DFT results

At the HSE06 level, I on Se's site in α-GeSe (space group Pnma) (remark: this charge state isn't settled) shows a distance from the I atom to its nearest neighbour, Ge (charge +1) of 2.80 Å, a displacement of the I atom from the lattice site (charge +1) of 0.06 Å, a distance from the I atom to its nearest neighbour, Ge (charge -1) of 2.74 Å and a displacement of the I atom from the lattice site (charge -1) of 0.04 Å.